{"compound": "glassy Hf-Al-Ti-O (cation ratio Hf:Al:Ti = 51:34:15)", "method": "r²SCAN+rVV10", "remark": "a learned potential made the glass", "density [g/cm³]": 7.010, "Young's modulus [GPa]": 149, "mean coordination of the cations": 5.82, "mean bond length [Å]": 2.011, "formation energy [eV/atom]": -3.51}
{"compound": "glassy germanium-arsenic-tellurium-selenium (16 at.% Ge, 5 at.% As, 40 at.% Te and 39 at.% Se)", "method": "r²SCAN+rVV10", "remark": "a learned potential made the glass", "density [g/cm³]": 4.867, "Young's modulus [GPa]": 17.1, "mean coordination": 2.42, "mean bond length [Å]": 2.537, "formation energy [eV/atom]": -0.0357}
{"compound": "glassy gallium-antimony-tellurium-sulfur (12 at.% Ga, 7 at.% Sb, 43 at.% Te and 38 at.% S)", "method": "r²SCAN+rVV10", "remark": "a learned potential made the glass", "density [g/cm³]": 4.679, "Young's modulus [GPa]": 23.6, "mean coordination": 2.54, "mean bond length [Å]": 2.526, "formation energy [eV/atom]": -0.173}
{"compound": "glassy Si34.4Mg3.8O40.2N21.6", "method": "r²SCAN+rVV10", "remark": "a learned potential made the glass", "density [g/cm³]": 2.581, "Young's modulus [GPa]": 121, "mean coordination of the cations": 4.04, "mean bond length [Å]": 1.719, "formation energy [eV/atom]": -2.19}
{"compound": "amorphous Si78Zr22 oxynitride with 35% N", "method": "r²SCAN+rVV10", "remark": "a learned potential made the glass", "density [g/cm³]": 3.259, "Young's modulus [GPa]": 117, "mean coordination of the cations": 4.33, "mean bond length [Å]": 1.802, "formation energy [eV/atom]": -2.36}
{"compound": "glassy arsenic-antimony-tellurium-selenium (20 at.% As, 8 at.% Sb, 42 at.% Te and 30 at.% Se)", "method": "r²SCAN+rVV10", "remark": "a learned potential made the glass", "density [g/cm³]": 5.253, "Young's modulus [GPa]": 18.1, "mean coordination": 2.38, "mean bond length [Å]": 2.636, "formation energy [eV/atom]": 0.0223}
{"compound": "melt-quenched amorphous tungsten-iridium-silicon (52 at.% W, 27 at.% Ir and 21 at.% Si)", "method": "r2SCAN", "remark": "a learned potential made the glass", "density [g/cm³]": 16.84, "mean coordination": 12.2, "mean bond length [Å]": 2.774, "formation energy [eV/atom]": -0.0280}
{"compound": "glassy Zn-Ge-W-O (cation ratio Zn:Ge:W = 58:22:20)", "method": "r²SCAN+rVV10", "remark": "a learned potential made the glass", "density [g/cm³]": 5.562, "Young's modulus [GPa]": 64.5, "mean coordination of the cations": 4.49, "mean bond length [Å]": 1.907, "formation energy [eV/atom]": -1.83}